First-principles data

compound	system	theory	remark	result
NH2 adsorbed on Rh(111) precovered with 1.3 hfac per nm²	1.57 nm² cell, hfac: hexafluoroacetylacetonate	r2SCAN+rVV10//rev-vdW-DF2	the same calculation in rev-vdW-DF2 missed its lab check on clean surfaces; the slab's lower magnetic state isn't used	formation energy (against NH3(g) and H2(g)) -0.80 eV
Zn_5 supported on non-terminated Si(100) with a p(2×2) buckled-dimer structure	most stable isomer lying flat on the surface	r2SCAN+rVV10	-	shortest Zn-Zn distance within the cluster 2.51 Å; shortest distance to a surface Si atom 2.36 Å; net Bader charge on the cluster 0.88 e; net Hirshfeld spin moment on the cluster 0.0 μB; adhesion energy against the free cluster frozen in this shape (positive if bound) 7.94 eV